Computed values

Ti3Mo13 (#38), neutral molybdenum-site vacancy (V_Mo) (site 1 of 7), 32-atom supercell by HSE06 => density of states within about 0.4 eV of the Fermi level 0.601 states/eV per atom
ZrV4Ru5 (#123) by OFR2 => density of states within about 0.2 eV of the Fermi level 1.103 states/eV per atom
AgSnBi(110) surface (#107), film thickness 11.9 Å by BLYP (remark: doubtful: it includes the strain energy of another functional's geometry) => surface energy 0.03 J/m²
LaAu4(001) surface (#139), film thickness 9.7 Å by r²SCAN => mean distance to the nearest neighbour 2.779 Å, distance between the film's outermost nuclei 7.317 Å, shortest distance between two atoms 2.689 Å
Co3Pd3Ni (R3m), (11-20) surface, 5.2 Å film by GGA-PBEsol => mean distance to the nearest neighbour 2.407 Å, distance between the film's outermost nuclei 4.152 Å, shortest distance between two atoms 2.288 Å
ordered Zr0.5Ti1.5Ge (#42) by GGA-PBEsol (remark: doubtful: it relaxed to a cell whose proportions differ from the given one's by over 8%) => volume 16.7 Å³ per atom
TiBi4(001) surface (#15), film thickness 4.5 Å by r2SCAN+SOC => work function 3.93 eV
ordered Zr0.5Ti0.5SeTe (#6), freestanding sheet, 1-layer by rVV10 (remark: doubtful) => density of states within about 0.2 eV of the Fermi level 0.310 states/eV per atom
Ru5Ni3(11-20) surface (#187), film thickness 6.6 Å by HSE06 (remark: doubtful: it includes the strain energy of another functional's geometry) => surface energy 3.08 J/m²
Sr2RhAuN (#123), oxygen-on-nitrogen substitution (O_N), 1-in-6 replacement by r²SCAN => density of states within about 0.4 eV of the Fermi level 0.375 states/eV per atom
RbAgC2(110) surface (#123), film thickness 9.5 Å by HSE06 => surface energy 0.13 J/m²
MoPt2-type WPt2 by GGA-PBEsol => formation energy -0.38 eV per atom